Simulation summary

According to r²SCAN, tetragonal Zn<sub>2</sub>PBr in I-42d (uniaxially strained by -1% along [001]) (remark: without LO-TO splitting) has a top zone-centre optical mode of 413 1/cm.